Computed values

- cubic AsGa, Ga–As defect pair (Ga<sub>As</sub>–As<sub>Ga</sub>), charge +1, spin 1/2, about Cs symmetry, nucleus: As with 4 Ga at 2.45 to 2.46 Å, 3.97 Å from the atom with the most spin, mean of 2 alike: r2SCAN on HSE06 geometries (remark: probably depends on the cell's size; sensitive to the k-mesh; the isotropic part lacks core polarization; in a test radical the isotropic part was over 25% off the all-electron value) isotropic ⁷⁵As hyperfine coupling a 9.19 MHz, axial ⁷⁵As hyperfine coupling b (A∥ = a + 2b) 8.83 MHz